[PBEsol on HSE06 geometries] alpha-quartz O2Si [P3221, no. 154], N_O-Ga_Si pair, charge -1, spin 1/2, about C1 symmetry, nucleus: O with 1 Si at 1.57 Å and 1 Ga at 1.81 Å, 2.96 Å from the atom with the most spin: ¹⁷O Fermi contact term = -6.30 MHz, ¹⁷O anisotropic hfi parameter (A∥ − a)/2 = -3.52 MHz, ¹⁷O quadrupole coupling constant = -4.44 MHz, spin density integrated over the atom's Voronoi cell = 0.020 electrons
[HSE06] α-Al2O3 [R-3c, no. 167], H_i-F_O pair, charge +1, spin 1/2, about C1 symmetry, nucleus: O with 4 Al at 1.84 to 1.99 Å and 1 H at 2.04 Å, 2.04 Å from the atom with the most spin (remark: this charge is never the stable one): ¹⁷O Fermi contact term = -41.4 MHz, ¹⁷O anisotropic hfi parameter (A∥ − a)/2 = -9.46 MHz, ¹⁷O quadrupole coupling constant = 2.11 MHz, asymmetry parameter of the electric-field-gradient (EFG) tensor = 0.66, spin density integrated over the atom's Voronoi cell = 0.052 electrons, PAW-sphere s spin population of the atom = 0.005 electrons
[HSE06] OZn, H_i-Vac_Zn pair, charge 0, spin 1/2, about C1 symmetry, nucleus: O with 4 Zn at 1.95 to 1.99 Å, 3.02 Å from the atom with the most spin: ¹⁷O Fermi contact term = -4.14 MHz, ¹⁷O anisotropic hfi parameter (A∥ − a)/2 = -6.36 MHz, ¹⁷O quadrupole coupling constant = -0.69 MHz, asymmetry parameter of the electric-field-gradient (EFG) tensor = 0.35, spin density integrated over the atom's Voronoi cell = 0.034 electrons, PAW-sphere s spin population of the atom = 0.001 electrons
[PBEsol on HSE06 geometries] HfZrO4 [Pc], Al on Hf's site, polar orthorhombic phase, Hf and Zr in alternate (001) planes, charge +1, spin 1, about C1 symmetry, nucleus: O with 2 Hf at 2.09 to 2.19 Å, 1 Zr at 2.23 Å and 1 O at 2.26 Å, 4.97 Å from the atom with the most spin (remark: a lower, rearranged state exists): ¹⁷O Fermi contact term = -18.9 MHz, ¹⁷O anisotropic hfi parameter (A∥ − a)/2 = -26.0 MHz, ¹⁷O quadrupole coupling constant = -4.08 MHz, spin density integrated over the atom's Voronoi cell = 0.333 electrons
[HSE06] rutile GeO2 [P42/mnm], vacancy of Ge, charge -3, spin 1/2, about C1 symmetry, nucleus: O with 2 Ge at 1.91 to 1.92 Å, with the most spin: ¹⁷O Fermi contact term = -51.0 MHz, ¹⁷O anisotropic hfi parameter (A∥ − a)/2 = -133 MHz, ¹⁷O quadrupole coupling constant = -13.5 MHz, asymmetry parameter of the electric-field-gradient (EFG) tensor = 0.87, spin density integrated over the atom's Voronoi cell = 0.892 electrons, PAW-sphere s spin population of the atom = 0.013 electrons
[DD-PBE0 on HSE06 geometries] bixbyite In2O3 [Ia-3, no. 206], Vac_In-Ti_In pair, charge -1, spin 1/2, on the In site with 6 O at a mean 2.18 Å and the In site with 6 O at a mean 2.19 Å, about C1 symmetry, nucleus: O with 4 In at 2.17 to 2.25 Å, 2.72 Å from the atom with the most spin (remark: this charge is never the stable one): ¹⁷O Fermi contact term = -4.48 MHz, ¹⁷O anisotropic hfi parameter (A∥ − a)/2 = -8.91 MHz, ¹⁷O quadrupole coupling constant = 1.94 MHz, spin density integrated over the atom's Voronoi cell = 0.047 electrons
[PBEsol on HSE06 geometries] monoclinic HfO2 [P21/c], interstitial Ni, charge +3, spin 1/2, about C1 symmetry, nucleus: O with 4 Hf at 2.15 to 2.27 Å, 2.62 Å from the atom with the most spin: ¹⁷O Fermi contact term = -13.3 MHz, ¹⁷O anisotropic hfi parameter (A∥ − a)/2 = -12.2 MHz, ¹⁷O quadrupole coupling constant = -2.17 MHz, spin density integrated over the atom's Voronoi cell = 0.076 electrons
[DD-PBE0 on HSE06 geometries] β-Ga2O3 [C2/m, no. 12], Vac_Ga-Ge_Ga pair, charge -1, spin 1/2, on the Ga site with 4 O at a mean 1.84 Å and the Ga site with 4 O at a mean 1.84 Å, about Cs symmetry, nucleus: O with 3 Ga at 1.84 to 1.96 Å, 2.47 Å from the atom with the most spin (remark: this charge is never the stable one): ¹⁷O Fermi contact term = -10.9 MHz, ¹⁷O anisotropic hfi parameter (A∥ − a)/2 = -8.25 MHz, ¹⁷O quadrupole coupling constant = 5.78 MHz, spin density integrated over the atom's Voronoi cell = 0.044 electrons
[r2SCAN on HSE06 geometries] GaInO4Zn [P2/m, no. 10], vanadium replacing gallium, Ga and Zn ordered in rows, charge +1, spin 1/2, about Cs symmetry, nucleus: O with 1 V at 1.86 Å, 1 Ga at 1.93 Å and 1 Zn at 2.04 Å, 1.86 Å from the atom with the most spin, mean of 2 alike (remark: in a test radical the isotropic part was over 25% off the all-electron value): ¹⁷O Fermi contact term = -1.14 MHz, ¹⁷O anisotropic hfi parameter (A∥ − a)/2 = -5.63 MHz
[DD-PBE0 on HSE06 geometries] monoclinic O2Zr, point defect As_Zr, charge 0, spin 1/2, about C1 symmetry, nucleus: O with 1 As at 1.79 Å and 2 Zr at 2.14 to 2.16 Å, 1.79 Å from the atom with the most spin (remark: this charge is never the stable one): ¹⁷O Fermi contact term = -1.01 MHz, ¹⁷O anisotropic hfi parameter (A∥ − a)/2 = -7.10 MHz, ¹⁷O quadrupole coupling constant = -5.40 MHz, spin density integrated over the atom's Voronoi cell = 0.037 electrons
[DD-PBE0 on HSE06 geometries] rutile O2Ti, point defect Vac_O, charge 0, spin 1, about C1 symmetry, nucleus: O with 3 Ti at 1.88 to 1.98 Å, 5.8 Å from the atom with the most spin: ¹⁷O Fermi contact term = 3.06 MHz, ¹⁷O anisotropic hfi parameter (A∥ − a)/2 = -1.53 MHz, spin density integrated over the atom's Voronoi cell = 0.016 electrons
[HSE06] HfSiO4 [I41/amd], N on O's site next to interstitial H, charge +1, spin 1/2, about C1 symmetry, nucleus: O with 1 Si at 1.61 Å and 2 Hf at 2.18 to 2.26 Å, 2.54 Å from the atom with the most spin (remark: this charge is never the stable one): ¹⁷O Fermi contact term = -7.83 MHz, ¹⁷O anisotropic hfi parameter (A∥ − a)/2 = -7.64 MHz, ¹⁷O quadrupole coupling constant = 3.44 MHz, asymmetry parameter of the electric-field-gradient (EFG) tensor = 0.60, spin density integrated over the atom's Voronoi cell = 0.042 electrons, PAW-sphere s spin population of the atom = 0.001 electrons
[r2SCAN on HSE06 geometries] N2OSi2 [Cmc21, no. 36], H_i-Vac_N pair, charge +1, spin 1/2, about C1 symmetry, nucleus: O with 2 Si at 1.60 to 1.66 Å, 1.6 Å from the atom with the most spin (remark: this charge is never the stable one; in a test radical the isotropic part was over 25% off the all-electron value): ¹⁷O Fermi contact term = -57.1 MHz, ¹⁷O anisotropic hfi parameter (A∥ − a)/2 = -4.83 MHz
[DD-PBE0 on HSE06 geometries] 4H-CSi, O_i-C_i pair, 4H polytype, charge +1, spin 1/2, about Cs symmetry, nucleus: O with 1 C at 1.46 Å and 2 Si at 1.67 to 1.74 Å, part of the defect, 2.18 Å from the atom with the most spin: ¹⁷O Fermi contact term = 2.21 MHz, ¹⁷O anisotropic hfi parameter (A∥ − a)/2 = -0.35 MHz, ¹⁷O quadrupole coupling constant = 7.19 MHz, spin density integrated over the atom's Voronoi cell = 0.005 electrons